WC gives TiZrSi [P4/nmm] (remark: doubtful: it includes the strain energy of another functional's geometry) a formation enthalpy of -0.83 eV per atom.

LDA gives CaNaP [F-43m] (remark: doubtful: it includes the strain energy of another functional's geometry) a formation enthalpy of -0.86 eV per atom.

PBEsol predicts that Ga2Zn3Ge3N8 [P-4] has a formation enthalpy of -0.34 eV per atom.

PET-OMAD-S (machine-learned potential) gives GaIr4Sc5 [P4/mmm] a formation enthalpy of -0.94 eV per atom.

LAK gives KRbGe2H6 [Pm] a formation enthalpy of -0.22 eV per atom.

HSE06 gives Rh8Ti [I4/mmm] (remark: doubtful: it includes the strain energy of another functional's geometry) a formation enthalpy of -0.33 eV per atom.

r2SCAN gives WCr2MnO8 [Cmmm] (remark: not the ground state) a formation enthalpy of -2.25 eV per atom.

PBEsol predicts that AlCuNi [Cmcm] has a formation enthalpy of -0.42 eV per atom.

SevenNet-0 (machine-learned potential) gives PtPdTc2O8 [P-1] a formation enthalpy of -1.02 eV per atom.

PBEsol predicts that Y2Sc4Ge3O2 [I4/mmm] has a formation enthalpy of -1.75 eV per atom.

LDA predicts that In2Sr3P4 [Pnnm] (remark: doubtful: it includes the strain energy of another functional's geometry) has a formation enthalpy of -0.86 eV per atom.

PET-OMat-S (machine-learned potential) gives Y3Li5 [Amm2] a formation enthalpy of 0.16 eV per atom.